Computed values

We ran r²SCAN on Fe5Ni3 (Fmmm) and found that its Fe-3d N(EF) per eV per Fe atom is 0.58 and its Ni-3d N(EF) per eV per Ni atom is 0.47. When SrSe2 (I4/mcm) is calculated with r2SCAN+rVV10, the E above hull is 6 meV/atom, the cohesive energy Ec is 4.03 eV atom⁻¹ and the mass per unit volume is 4.97 g cm⁻³. We ran r2SCAN+rVV10 on C10H7BrN2O2 (P-1) and found that its E above hull is 346 meV/atom, its cohesive energy Ec is 5.11 eV atom⁻¹ and its mass per unit volume is 1.90 g cm⁻³. We ran r2SCAN+U on Ba3Fe2WO9 (P-3m1) and found that its hole eff. mass (ab plane) is 1.2 m₀ and its hole eff. mass (c direction) is 2.6 m₀. When Sr2MnPd4Ge3 (P-4m2) is calculated with r²SCAN, the mean atomic volume is 19.8 Å³ per atom. When Na4H2O (Pbam) is calculated with r²SCAN, the mean atomic volume is 15.2 Å³ per atom. We ran r2SCAN+rVV10 on Ba2AuSb3 (Fmmm) and found that its Drude plasma frequency is 2.37 eV, its Fermi velocity vF (rms) is 4.82 ×10⁵ m/s, its product of resistivity and mean free path is 45.7 ×10⁻¹⁶ Ω m², its lowest Drude plasma frequency is 1.35 eV, its Drude plasma energy (maximum over directions) is 3.04 eV and its product of bulk resistivity and mean free path (ρ0λ) along the optimal axis is 31.7 ×10⁻¹⁶ Ω m². We ran r2SCAN+U on RbUGeO5 (C2/c) and found that its ΔHf is -2.67 eV atom⁻¹.